DFT results

G0W0@r2SCAN (with r2SCAN's spin-orbit coupling added) gives Cs2NaYCl6 (Fm-3m) a theoretical least direct gap by G0W0 with spin-orbit coupling of 8.40 eV and a theoretical excess of the least direct gap over the band gap by G0W0 with spin-orbit coupling of 0.00 eV.
G0W0@r2SCAN (with r2SCAN's spin-orbit coupling added) gives KAgF4 (#140) a theoretical least direct gap by G0W0 with spin-orbit coupling of 6.02 eV and a theoretical excess of the least direct gap over the band gap by G0W0 with spin-orbit coupling of 0.10 eV.
G0W0@r2SCAN (with r2SCAN's spin-orbit coupling added) gives ZnHfO2F2 (#13) a theoretical least direct gap by G0W0 with spin-orbit coupling of 6.95 eV and a theoretical excess of the least direct gap over the band gap by G0W0 with spin-orbit coupling of 0.26 eV.
G0W0@r2SCAN (with r2SCAN's spin-orbit coupling added) gives KScSn2S6 (#12) a theoretical least direct gap by G0W0 with spin-orbit coupling of 3.14 eV and a theoretical excess of the least direct gap over the band gap by G0W0 with spin-orbit coupling of 0.13 eV.
G0W0@r2SCAN (with r2SCAN's spin-orbit coupling added) predicts that KBi3O4F2 (#8) has a theoretical least direct gap by G0W0 with spin-orbit coupling of 3.93 eV and a theoretical excess of the least direct gap over the band gap by G0W0 with spin-orbit coupling of 0.37 eV.
G0W0@r2SCAN (with r2SCAN's spin-orbit coupling added) predicts that orthorhombic PbBr2 has a theoretical least direct gap by G0W0 with spin-orbit coupling of 4.09 eV and a theoretical excess of the least direct gap over the band gap by G0W0 with spin-orbit coupling of 0.12 eV.
G0W0@r2SCAN (with r2SCAN's spin-orbit coupling added) gives NaSbSe2 (#13) a theoretical least direct gap by G0W0 with spin-orbit coupling of 1.45 eV and a theoretical excess of the least direct gap over the band gap by G0W0 with spin-orbit coupling of 0.04 eV.
G0W0@r2SCAN (with r2SCAN's spin-orbit coupling added) gives Cs2AuBr (#166) a theoretical least direct gap by G0W0 with spin-orbit coupling of 5.37 eV and a theoretical excess of the least direct gap over the band gap by G0W0 with spin-orbit coupling of 0.26 eV.
G0W0@r2SCAN (with r2SCAN's spin-orbit coupling added) predicts that BaTeF8 (#82) has a theoretical least direct gap by G0W0 with spin-orbit coupling of 7.66 eV and a theoretical excess of the least direct gap over the band gap by G0W0 with spin-orbit coupling of 0.00 eV.
G0W0@r2SCAN (with r2SCAN's spin-orbit coupling added) predicts that Na2PtBr6 (Fm-3m) has a theoretical least direct gap by G0W0 with spin-orbit coupling of 2.94 eV and a theoretical excess of the least direct gap over the band gap by G0W0 with spin-orbit coupling of 0.09 eV.
G0W0@r2SCAN (with r2SCAN's spin-orbit coupling added) predicts that CsYHgSe3 (#63) has a theoretical least direct gap by G0W0 with spin-orbit coupling of 2.72 eV and a theoretical excess of the least direct gap over the band gap by G0W0 with spin-orbit coupling of 0.00 eV.
G0W0@r2SCAN (with r2SCAN's spin-orbit coupling added) predicts that TlBiF6 (#225) has a theoretical least direct gap by G0W0 with spin-orbit coupling of 4.32 eV and a theoretical excess of the least direct gap over the band gap by G0W0 with spin-orbit coupling of 0.45 eV.
G0W0@r2SCAN (with r2SCAN's spin-orbit coupling added) gives BaSrHf2O6 (I-42m) a theoretical least direct gap by G0W0 with spin-orbit coupling of 6.01 eV and a theoretical excess of the least direct gap over the band gap by G0W0 with spin-orbit coupling of 0.02 eV.
G0W0@r2SCAN (with r2SCAN's spin-orbit coupling added) predicts that KBiS2 (R-3m) has a theoretical least direct gap by G0W0 with spin-orbit coupling of 2.06 eV and a theoretical excess of the least direct gap over the band gap by G0W0 with spin-orbit coupling of 0.34 eV.
G0W0@r2SCAN predicts that Be3P4O13 (#1) has a theoretical least direct gap by G0W0 with spin-orbit coupling of 9.89 eV and a theoretical excess of the least direct gap over the band gap by G0W0 with spin-orbit coupling of 0.00 eV.
G0W0@r2SCAN (with r2SCAN's spin-orbit coupling added) gives SrTaSbO6 (#149) a theoretical least direct gap by G0W0 with spin-orbit coupling of 5.60 eV and a theoretical excess of the least direct gap over the band gap by G0W0 with spin-orbit coupling of 0.14 eV.
G0W0@r2SCAN (without spin-orbit coupling, for such light atoms) gives Na2S2O7 (C2) a theoretical least direct gap by G0W0 with spin-orbit coupling of 9.44 eV and a theoretical excess of the least direct gap over the band gap by G0W0 with spin-orbit coupling of 0.04 eV.
G0W0@r2SCAN (with r2SCAN's spin-orbit coupling added) predicts that Cs2NaYI6 (Fm-3m) has a theoretical least direct gap by G0W0 with spin-orbit coupling of 5.28 eV and a theoretical excess of the least direct gap over the band gap by G0W0 with spin-orbit coupling of 0.00 eV.
G0W0@r2SCAN (with r2SCAN's spin-orbit coupling added) gives ZnTaO3F (#7) a theoretical least direct gap by G0W0 with spin-orbit coupling of 6.44 eV and a theoretical excess of the least direct gap over the band gap by G0W0 with spin-orbit coupling of 0.36 eV.